DFT results

Al4P3Bi (I-42m) was studied in PET-OMAD-S (machine-learned potential), where its bulk elastic modulus equals 69 GPa.
KHgBr3 (Pm-3m) was studied in LDA+SOC, where its near-Fermi-level density of states (DOS, window half-width ≈ 0.2 eV) equals 0.191 states/eV per atom.
Within PBEsol, Ti<sub>2</sub>HfC (P6<sub>3</sub>/mmc) is found to have a near-Fermi-level density of states (DOS, window half-width ≈ 0.2 eV) of 0.632 states/eV per atom, a Voigt–Reuss–Hill shear modulus of 68.32 GPa, an E<sub>Hill</sub> of 176.1 GPa, a single-crystal elastic constant C11 of 274.3 GPa, a single-crystal elastic constant C12 of 112.4 GPa and a single-crystal elastic constant C13 of 67.03 GPa.
InCuAl<sub>2</sub>O<sub>4</sub> (P-6m2) (on the lattice of InCuGa2O4) was studied in AM05, where its calculated bandgap equals 0.0 eV.